Calculated properties

## LaCrSe<sub>3</sub> (Pnma)
r2SCAN results
mean on site force constant (La): 94 N/m
mean on site force constant (Cr): 152 N/m
mean on site force constant (Se): 106 N/m

## scheelite-type barium tungstate (I4<sub>1</sub>/a)
r2SCAN results
mean on site force constant (Ba): 97 N/m
mean on site force constant (W): 1043 N/m
mean on site force constant (O): 260 N/m

## NH<sub>4</sub>(HF)<sub>3</sub>F (R3c)
r2SCAN+rVV10 results
mean on site force constant (N): 1071 N/m
mean on site force constant (H): 240 N/m
mean on site force constant (F): 205 N/m

## BaSrF<sub>2</sub> (R-3m)
r2SCAN results
mean on site force constant (Ba): 73 N/m
mean on site force constant (Sr): 63 N/m
mean on site force constant (F): 47 N/m

## Tl<sub>2</sub>AgI<sub>3</sub> (R-3)
r2SCAN+rVV10 results
mean on site force constant (Tl): 21 N/m
mean on site force constant (Ag): 31 N/m
mean on site force constant (I): 40 N/m

## C-type lanthanum oxide
r2SCAN results
mean on site force constant (La): 198 N/m
mean on site force constant (O): 111 N/m

## Li<sub>7</sub>TaO<sub>6</sub> (R3)
r2SCAN results
mean on site force constant (Li): 89 N/m
mean on site force constant (Ta): 531 N/m
mean on site force constant (O): 197 N/m

## BSe (boron monoselenide) (R-3m)
r2SCAN+rVV10 results
mean on site force constant (B): 272 N/m
mean on site force constant (Se): 222 N/m

## Cs<sub>4</sub>Au<sub>6</sub>S<sub>5</sub> (P31m)
r2SCAN+rVV10 results
mean on site force constant (Cs): 28 N/m
mean on site force constant (Au): 131 N/m
mean on site force constant (S): 153 N/m

## AcOCl (actinium oxychloride) (P4/nmm)
r2SCAN results
mean on site force constant (Ac): 186 N/m
mean on site force constant (O): 132 N/m
mean on site force constant (Cl): 48 N/m

## Ti<sub>10</sub>Ga<sub>6</sub>N (P-31m)
r2SCAN results
mean on site force constant (Ti): 146 N/m
mean on site force constant (Ga): 146 N/m
mean on site force constant (N): 167 N/m

## ZnGa<sub>2</sub>O<sub>4</sub> (zinc gallate) (Imma)
r2SCAN results
mean on site force constant (Zn): 180 N/m
mean on site force constant (Ga): 294 N/m
mean on site force constant (O): 226 N/m